crystal  symmetry  system  method  remark  result  expt.
TiMoC  R3m  N substituting for C (NC) (site 2 of 2), 1 out of 8  r2SCAN+SOC  doubtful: it includes the strain energy of another functional's geometry  ΔE$_{sub}$ -1.3 eV  -
orthorhombic LaYO$_{3}$  -  Pb substituting for Y (PbY), 1 out of 8  PBEsol  -  ΔE$_{sub}$ 7.3 eV  -
tetragonal SrMoO$_{4}$  -  Mg substituting for Mo (MgMo), 1 out of 4  CAM-B3LYP  -  calculated HOMO-LUMO energy gap ΔE$_{HL}$ 6.248 eV; M$_{tot}$ per cell 4 Bohr magnetons; highest spin magnetic moment among all atomic sites 0.738 Bohr magnetons  -
Nb$_{2}$CuAl$_{3}$  P6$_{3}$/mmc  (10$\bar{1}$0) slab, 8.8 Å thick layer  r2SCAN  -  DOS within ~0.2 eV of E$_{F}$ 0.567 states/eV per atom  -
PtCo5Al6  Cmmm  -  HSE06  -  calculated band-gap energy 0.0 eV  -
Ga4PAs2Sb  P-4m2  -  PBEsol  -  calculated largest gap near E$_{F}$ 0.301 eV; calculated HOMO-LUMO energy gap ΔE$_{HL}$ 0.301 eV  -
MgZnSnHgTe$_{4}$  C2  -  PBEsol  -  calculated band-gap energy 0.6 eV  -
Rh2O3(II)-type Fe$_{2}$O$_{3}$  -  (100) slab, 3.4 Å thick layer  PBEsol  doubtful  work function φ 5.2 eV  Fe2O3 (R-3c): work function = 5.4 eV (average for clean surface)